Computed values

gas-phase protonolysis Si(CH$_{3}$)$_{3}$(N(CH$_{3}$)$_{2}$) + CH$_{3}$SH → Si(CH$_{3}$)$_{3}$(SCH$_{3}$) + HN(CH$_{3}$)$_{2}$ | ωB97X-D3(BJ) | r_Si–S (new bond in product 1) 2.14 Å | Mayer bond order of the new Si-S bond in the first product 1.10 | Hirshfeld charge of Si in the first product 0.35 e | r_H–N (new bond in product 2) 1.01 Å | H–N Mayer bond order in the second product (new bond) 0.98